Simulation summary

We ran optB88-vdW on Pt5Au (P4/mmm) (biaxial ε_∥ = -1.2%, (001) plane) and found that its theoretical bandgap energy is 0.0 eV.
We ran r²SCAN on ZrNbVN3 (Cm) (on the lattice of TaNbVN3) and found that its density of electronic states g(E) within roughly 0.2 eV on either side of the Fermi level is 0.487 states/eV per atom, its ħω_p (directional average) is 3.008 eV and its ⟨ρλ⟩ (orientational average) is 16.14 10⁻¹⁶ Ω m².
When NbCr7 (I4/mmm) is calculated with PET-OMat-S (machine-learned potential), the elastic stiffness constant C44 is 74.71 GPa, the Poisson's ratio (Voigt–Reuss–Hill average) is 0.304, the v_L (polycrystal) is 6.594 km/s, the S-wave velocity of the polycrystalline material is 3.498 km/s and the θ_D from elastic constants is 502.4 K.
We ran GGA-PBEsol on CaMgSe2 (R-3m) and found that its bulk modulus K is 58 GPa.
We ran GGA-PBEsol on Be2ZnCdS4 (Pc) and found that its ΔH_f is -0.9 eV atom⁻¹.
When MgRuGa (Cmcm) is calculated with HSE, the theoretical bandgap energy is 0.0 eV.
When Y3Sc2InN6 (C2/m) (+1.2% uniaxial strain along [010]) is calculated with GGA-PBEsol, the lowest ω_opt(Γ) (< 0 if imaginary) is -79.77 cm^-1.
We ran r²SCAN on TaMoRu3Pt3 (P-6m2) and found that its intrinsic resistivity at 300 K is 23 μΩ cm.